Crystal, Space group, System, Method, Result
SrMnAsF, P4/nmm, "(114) surface, ending in As over Sr", r2SCAN meta-GGA, mean in-plane tensile surface stress 0.7 N/m
Ba₂Ir₂InSn₃, Cm, "(001) surface plane, Sn-terminated, with BaIr and In beneath and, on the other side, Sn-terminated, with BaIr and Sn beneath", r2SCAN meta-GGA, average surface energy 0.77 J m⁻²; tensile surface stress averaged over both faces and all in-plane directions 0.6 N/m